{"formula": "YAgSe₂", "sg": "C2/m", "case": "(100) in-plane biaxial strain of -3%", "xc": "PET-MAD-S 1.6 (machine-learned potential)", "total energy per atom referenced to zero strain [meV/atom]": 13.21, "direction-averaged in-plane stress σip (positive for tension) [GPa]": -2.753}
{"formula": "Sc6Sn2O", "sg": "P-3m1", "xc": "BEEF-vdW", "formation enthalpy [eV atom⁻¹]": -1.04}
{"formula": "C₁₀H₁₆N₂O₈Pd", "sg": "P1", "case": "at 0.5 GPa", "xc": "r2SCANh", "computed band gap [eV]": 3.82}
{"formula": "TiB₃", "sg": "R3̄m", "xc": "DFT-r2SCAN", "electronic density of states near the Fermi level (within about 0.2 eV) [states/eV per atom]": 0.269}
{"formula": "Mo₄GaC₂P", "sg": "P6̄m2", "xc": "vdW-DF-cx", "electronic density of states near the Fermi level (within about 0.2 eV) [states/eV per atom]": 0.598}
{"formula": "Pd3Cd", "sg": "Pm-3m", "case": "on the lattice of Pd3In", "xc": "DFT-PBEsol", "electronic density of states near the Fermi level (within about 0.2 eV) [states/eV per atom]": 0.968, "shear modulus (VRH average) [GPa]": 41.51, "VRH-averaged elastic modulus E [GPa]": 114.6, "C11 [GPa]": 185.9, "C12 [GPa]": 145.8, "C44 [GPa]": 67.32}
{"formula": "Nb₄Mo₃Ru₂", "sg": "P3̄m1", "xc": "DFT (LDA)", "electronic density of states near the Fermi level (within about 0.2 eV) [states/eV per atom]": 0.664}
{"formula": "AgMoP₂S₆", "sg": "P2/c", "xc": "TASK", "remark": "doubtful: a missing or small moment may come from starting with too little spin, or none", "computed band gap [eV]": 0.00}